MN15 gives AlIn5As3PSb2 (space group Pm, monoclinic) (remark: doubtful: it includes the strain energy of another functional's geometry) a mixing enthalpy with respect to Pm In5AlP4Sb2 and Pm In5AlAs4Sb2 of 1.707 meV/atom. DFT-PBEsol gives AlIn5As2P2Sb2 (space group Pm, monoclinic) a mixing enthalpy with respect to Pm In5AlP4Sb2 and Pm In5AlAs4Sb2 of 2.330 meV/atom.